DFT-HSE06 gives Cu3Sn4 (C2/m) (+2.25% shear, axes [100] and [010]) a theoretical band gap of 0.0 eV.
GW (G0W0 from r²SCAN) predicts that Tl2FBr (R-3m) has a theoretical band gap of 3.1 eV.
DFT-PBEsol gives Cr2InB2 (Cmmm) (+4.5% strain along the [010] axis, no transverse cell relaxation) a theoretical band gap of 0.0 eV.
DFT-HSE06 predicts that Sn3GeO8 (P-4m2) has a theoretical band gap of 2.8 eV.
mBEEF predicts that Cs3Rb5S4 (Pm) has a theoretical band gap of 2.7 eV.
M05-2X gives CuAgCdSnS4 (I-4) a theoretical band gap of 3.6 eV.
r²SCAN+rVV10 gives Zn2TiSnO6 (R3) a theoretical band gap of 3.1 eV.
DFT-HSE06 predicts that antifluorite Rb2O (Fm-3m) has a theoretical band gap of 2.8 eV.
HSE12s gives SrLaCuIn (F-43m) a theoretical band gap of 0.0 eV.
HISS predicts that L12 Mg3In (Pm-3m) has a theoretical band gap of 0.0 eV. In experiments on it, the band gap is 0 eV (AuCu3 type, a metal, no gap).
DFT-HSE06 predicts that Li6AsO5I (F-43m) has a theoretical band gap of 5.3 eV.
DFT-r2SCAN predicts that Ca2LaTaO6 (C2/m) has a theoretical band gap of 3.9 eV.